Q: What does PBEsol give for monoclinic CdPbS2O6 (No. 6) (+3% axial strain in the [001] direction)?
A: The average volume per atom is 14 Å^3/atom.

Q: What does HSE06 give for tetragonal TiBaO3?
A: The calculated E_gap is 3.1 eV.
Experimentally, TiBaO3 (P4mm) has a band gap of 3.3 eV (perovskite, approximate).

Task: estimate the PET-OMat-S+D3(BJ) (machine-learned potential) result for InS (P63/mmc).
Answer: wavenumber of the lowest-lying optical phonon at the Brillouin zone centre (negative if imaginary) 21.33 cm^-1

Task: estimate the PBEsol result for an atomically thin sheet of Pt2SnTe6.
Answer: E_f -0.2 eV/atom

Q: What does PBEsol give for monoclinic VNb4C2N3 (No. 8) (under biaxial strain of -1% in the (001) plane)?
A: The average volume per atom is 10 Å^3/atom.

Task: estimate the PET-OMAD-S+D3(BJ) (machine-learned potential) result for rhombohedral Ga2SeS (No. 160).
Answer: E_f -0.6 eV/atom

Q: What does WC give for MgZnSe2 (Pmn21)?
A: The conduction-band effective mass is 0.14 m0.

Task: estimate the PET-MAD-S 1.6 (machine-learned potential) result for tetragonal TiSi5N8 (No. 82) (remark: without LO-TO splitting).
Answer: highest Γ-point phonon frequency 935 cm^-1